formula  functional  ΔE$_{seg}$ (bulk reference) [eV]  shift in the Schottky barrier for electrons [eV]  excess volume introduced by the dopant [Å³]
In-doped a-Ti$_{0.50}$Si$_{0.50}$/Si contact sample 7 (dopant on Si site 4, layer 2, coordination: 1 Ti + 4 Si)  r2SCAN (VASP, relaxed, spin orbit: False)  -1.85  0.131  2.43
Ge-site S impurity in the amorphous overlayer of Ti$_{0.50}$(Si,Ge)0.50/Si$_{0.5}$Ge$_{0.5}$ contact sample #23 (site #2, neighbors Ti ×3, Ge ×2, Si ×1)  r2SCAN (VASP, relaxed)  -2.34  0.0285  -6.12